Computed values

Q: What does r²SCAN+rVV10 give for Ba2ZnBiP [P21/m]?
A: The rms vibrational amplitude of barium along a single axis at T = 298 K is 0.118 Å, the rms vibrational amplitude of zinc along a single axis at T = 298 K is 0.122 Å, the rms vibrational amplitude of bismuth along a single axis at T = 298 K is 0.116 Å and the rms vibrational amplitude of phosphorus along a single axis at T = 298 K is 0.113 Å.

Q: What does r²SCAN+rVV10 give for Ba$_{3}$AlSb$_{3}$ [Cmce]?
A: The rms vibrational amplitude of barium along a single axis at T = 298 K is 0.120 Å, the rms vibrational amplitude of aluminum along a single axis at T = 298 K is 0.108 Å and the rms vibrational amplitude of antimony along a single axis at T = 298 K is 0.114 Å.

Task: estimate the r2SCAN result for Rb$_{3}$K$_{5}$H$_{8}$ [R-3m].
Answer: rms vibrational amplitude of rubidium along a single axis at T = 298 K 0.165 Å, rms vibrational amplitude of potassium along a single axis at T = 298 K 0.166 Å and rms vibrational amplitude of hydrogen along a single axis at T = 298 K 0.209 Å

Task: estimate the r2SCAN result for orthorhombic MgSnN$_{2}$.
Answer: rms vibrational amplitude of magnesium along a single axis at T = 298 K 0.074 Å, rms vibrational amplitude of tin along a single axis at T = 298 K 0.063 Å and rms vibrational amplitude of nitrogen along a single axis at T = 298 K 0.072 Å

Q: What does r2SCAN give for Ni$_{2}$GaSeS$_{2}$ [P1]?
A: The rms vibrational amplitude of nickel along a single axis at T = 298 K is 0.109 Å, the rms vibrational amplitude of gallium along a single axis at T = 298 K is 0.100 Å, the rms vibrational amplitude of selenium along a single axis at T = 298 K is 0.092 Å and the rms vibrational amplitude of sulfur along a single axis at T = 298 K is 0.099 Å.

Task: estimate the r²SCAN+U result for Ca$_{2}$NiCoSi$_{4}$O$_{12}$ [C2].
Answer: rms vibrational amplitude of calcium along a single axis at T = 298 K 0.085 Å, rms vibrational amplitude of nickel along a single axis at T = 298 K 0.067 Å, rms vibrational amplitude of cobalt along a single axis at T = 298 K 0.069 Å, rms vibrational amplitude of silicon along a single axis at T = 298 K 0.062 Å and rms vibrational amplitude of oxygen along a single axis at T = 298 K 0.079 Å

Q: What does r²SCAN+U give for 12R-Mn3CeBa4O12?
A: The rms vibrational amplitude of barium along a single axis at T = 298 K is 0.090 Å, the rms vibrational amplitude of cerium along a single axis at T = 298 K is 0.060 Å, the rms vibrational amplitude of manganese along a single axis at T = 298 K is 0.062 Å and the rms vibrational amplitude of oxygen along a single axis at T = 298 K is 0.093 Å.

Task: estimate the r²SCAN+U result for ZnMnAsO6 [P-31c].
Answer: rms vibrational amplitude of zinc along a single axis at T = 298 K 0.087 Å, rms vibrational amplitude of manganese along a single axis at T = 298 K 0.065 Å, rms vibrational amplitude of arsenic along a single axis at T = 298 K 0.068 Å and rms vibrational amplitude of oxygen along a single axis at T = 298 K 0.078 Å

Q: What does r²SCAN+U give for Rb$_{2}$CaMnF$_{6}$ [Fm-3m]?
A: The rms vibrational amplitude of rubidium along a single axis at T = 298 K is 0.134 Å, the rms vibrational amplitude of calcium along a single axis at T = 298 K is 0.083 Å, the rms vibrational amplitude of manganese along a single axis at T = 298 K is 0.083 Å and the rms vibrational amplitude of fluorine along a single axis at T = 298 K is 0.155 Å.

Task: estimate the r2SCAN result for Sr$_{2}$Cu$_{2}$HfS$_{5}$ [C2/m].
Answer: rms vibrational amplitude of strontium along a single axis at T = 298 K 0.115 Å, rms vibrational amplitude of copper along a single axis at T = 298 K 0.115 Å, rms vibrational amplitude of hafnium along a single axis at T = 298 K 0.090 Å and rms vibrational amplitude of sulfur along a single axis at T = 298 K 0.092 Å

Q: What does r2SCAN give for half-Heusler ScPdBi?
A: The rms vibrational amplitude of scandium along a single axis at T = 298 K is 0.085 Å, the rms vibrational amplitude of palladium along a single axis at T = 298 K is 0.086 Å and the rms vibrational amplitude of bismuth along a single axis at T = 298 K is 0.079 Å.

Task: estimate the r2SCAN result for KLiS [P4/nmm].
Answer: rms vibrational amplitude of potassium along a single axis at T = 298 K 0.132 Å, rms vibrational amplitude of lithium along a single axis at T = 298 K 0.131 Å and rms vibrational amplitude of sulfur along a single axis at T = 298 K 0.108 Å